Computed values

hybrid DFT (HSE06) predicts that the Zr_La-Hᵢ complex in hexagonal La₂O₃ in P-3m1 (energetically preferred configuration in each charge state) (remark: not checked against measurements) has a V_rel (q = 0) of 3.4 Å3, a biaxial strain coefficient of the formation energy, (001) plane, tensile strain positive, charge state q = 0 of 72 meV/%, a rate of change of the formation energy with uniaxial-stress tensile strain along [100], q = 0, lowest value over orientations of -11 meV/% and a strain sensitivity of the defect formation energy under [100] uniaxial tensile stress, signed maximum over orientations (q = 0) of 24 meV/%. LC-ωPBE-D3(BJ)/SMD//B3LYP-D4 predicts that F⁻-induced Si–N bond scission in Si(NH₂)F₂-N(SiH₃)₂ (a cluster representing silicon nitride) in water (3 extra explicit H2O, [etchant] = 1 M, second alternative to the lowest path found, associative) (remark: this method missed its lab check; ωB97M-V's Si-N barriers are far below those from measured etch rates) has a ΔG‡ at 25 °C (maximum rise in G from the reactants or any prior minimum) of 69.3 kJ/mol.